Simulation summary

At the AMSET (on r2SCAN's bands) level, orthorhombic Mg$_{2}$CdS$_{3}$ (magnesium cadmium sulfide) (space group Fdd2) shows a mobility of electrons in the photodiode of 129.2 cm²/(V s) and a mobility of holes in the photodiode of 7.5 cm²/(V s).

At the AMSET (on r2SCAN's bands) level, orthorhombic AlNaP$_{2}$S$_{6}$ (space group Fdd2) shows a mobility of electrons in the photodiode of 18.0 cm²/(V s) and a mobility of holes in the photodiode of 3.0 cm²/(V s).

At the AMSET (on r2SCAN's bands) level, cubic ordered ZnSe$_{0.75}$S$_{0.25}$ (space group P$\bar{4}$3m) shows a mobility of electrons in the photodiode of 410.8 cm²/(V s) and a mobility of holes in the photodiode of 37.0 cm²/(V s).

At the AMSET (on HSE06's bands) level, orthorhombic ZrGeTe$_{4}$ (space group Cmc2$_{1}$) (wavelength: 620, thickness: 100, diameter: 5, bias: 1.2, gap: HSE06, bands: hse06) shows a mobility of electrons in the photodiode of 151.8 cm²/(V s) and a mobility of holes in the photodiode of 176.8 cm²/(V s).

According to AMSET (on r2SCAN's bands), calcite-type InBO$_{3}$ has a mobility of electrons in the photodiode of 43.9 cm²/(V s) and a mobility of holes in the photodiode of 4.5 cm²/(V s).

According to AMSET (on r2SCAN's bands), tetragonal Ag$_{2}$ZnSnTe$_{4}$ (silver zinc tin telluride) (space group I$\bar{4}$) (wavelength: 900, thickness: 500, diameter: 5, bias: 0, gap: HSE06, bands: semilocal) has a mobility of electrons in the photodiode of 3113.7 cm²/(V s) and a mobility of holes in the photodiode of 187.7 cm²/(V s).

At the AMSET (on r2SCAN's bands) level, trigonal BaGe$_{4}$O$_{9}$ (space group P321) shows a mobility of electrons in the photodiode of 33.4 cm²/(V s) and a mobility of holes in the photodiode of 1.0 cm²/(V s).

At the AMSET (on r2SCAN's bands) level, AgCd2GaS4 (space group Pmn21) (wavelength: 502, thickness: 500, diameter: 20, bias: 1.2, gap: HSE06, bands: semilocal) shows a mobility of electrons in the photodiode of 248.7 cm²/(V s) and a mobility of holes in the photodiode of 15.7 cm²/(V s).

At the AMSET (on HSE06's bands) level, CsBi5S8 (space group C2/m) (wavelength: 450, thickness: 1500, diameter: 30, bias: 3, gap: HSE06, bands: hse06) shows a mobility of electrons in the photodiode of 35.8 cm²/(V s) and a mobility of holes in the photodiode of 8.3 cm²/(V s).

According to AMSET (on r2SCAN's bands), orthorhombic Sr$_{3}$Al$_{2}$N$_{4}$ (strontium aluminum nitride) (space group Pnna) has a mobility of electrons in the photodiode of 43.1 cm²/(V s) and a mobility of holes in the photodiode of 1.5 cm²/(V s).

According to AMSET (on r2SCAN's bands), orthorhombic AlZnSbTe (space group Pmm2) (wavelength: 355, thickness: 2000, diameter: 80, bias: 5, gap: HSE06, bands: semilocal) has a mobility of electrons in the photodiode of 463.2 cm²/(V s) and a mobility of holes in the photodiode of 281.9 cm²/(V s).

At the AMSET (on HSE06's bands) level, Ag2MgGeTe4 (space group I-42m) (wavelength: 780, thickness: 2000, diameter: 20, bias: 3, gap: HSE06, bands: hse06) shows a mobility of electrons in the photodiode of 1093.8 cm²/(V s) and a mobility of holes in the photodiode of 192.9 cm²/(V s).

According to AMSET (on HSE06's bands), orthorhombic LaSeI (space group Pmmn) (wavelength: 193, thickness: 2000, diameter: 50, bias: 3, gap: HSE06, bands: hse06) has a mobility of electrons in the photodiode of 2.7 cm²/(V s) and a mobility of holes in the photodiode of 15.0 cm²/(V s).

At the AMSET (on r2SCAN's bands) level, rhombohedral YInSe$_{3}$ (yttrium indium selenide) (space group R3m) shows a mobility of electrons in the photodiode of 120.6 cm²/(V s) and a mobility of holes in the photodiode of 19.7 cm²/(V s).

According to AMSET (on r2SCAN's bands), ilmenite-type SnMgO$_{3}$ has a mobility of electrons in the photodiode of 226.8 cm²/(V s) and a mobility of holes in the photodiode of 8.8 cm²/(V s).

According to AMSET (on r2SCAN's bands), Mg2ZnO3 (space group P-3m1) has a mobility of electrons in the photodiode of 153.8 cm²/(V s) and a mobility of holes in the photodiode of 7.1 cm²/(V s).

At the AMSET (on r2SCAN's bands) level, monoclinic P$_{2}$Te$_{2}$O$_{9}$ (space group Cc) shows a mobility of electrons in the photodiode of 1.2 cm²/(V s) and a mobility of holes in the photodiode of 2.8 cm²/(V s).

At the AMSET (on r2SCAN's bands) level, rhombohedral MgB$_{9}$N (space group R$\bar{3}$m) shows a mobility of electrons in the photodiode of 49.2 cm²/(V s) and a mobility of holes in the photodiode of 21.1 cm²/(V s).

At the AMSET (on r2SCAN's bands) level, monoclinic HfTeO$_{5}$ (space group C2/c) (wavelength: 193, thickness: 2000, diameter: 80, bias: 5, gap: G0W0, bands: semilocal) shows a mobility of electrons in the photodiode of 50.9 cm²/(V s) and a mobility of holes in the photodiode of 8.1 cm²/(V s).

According to AMSET (on r2SCAN's bands), orthorhombic LaTeCl (space group Pnma) has a mobility of electrons in the photodiode of 32.2 cm²/(V s) and a mobility of holes in the photodiode of 16.3 cm²/(V s).

According to a device simulation on DFT inputs, monoclinic Sm$_{2}$Si$_{2}$O$_{7}$ (space group P2$_{1}$/c) (wavelength: 193, thickness: 2000, diameter: 50, bias: 3, gap: HSE06, bands: semilocal, electron mobility: 19) (remark: with an input set by hand) has a mobility of electrons in the photodiode of 19.0 cm²/(V s).

At the AMSET (on r2SCAN's bands) level, rhombohedral ordered Mg$_{0.5}$Hg$_{0.5}$O (space group R$\bar{3}$m) shows a mobility of electrons in the photodiode of 128.0 cm²/(V s) and a mobility of holes in the photodiode of 20.2 cm²/(V s).

According to AMSET (on r2SCAN's bands), monoclinic InTeCl (space group P2$_{1}$/c) has a mobility of electrons in the photodiode of 4.2 cm²/(V s) and a mobility of holes in the photodiode of 7.5 cm²/(V s).

At the AMSET (on r2SCAN's bands) level, tetragonal BaC$_{4}$O$_{4}$ (space group I4/mcm) shows a mobility of electrons in the photodiode of 0.7 cm²/(V s) and a mobility of holes in the photodiode of 1.1 cm²/(V s).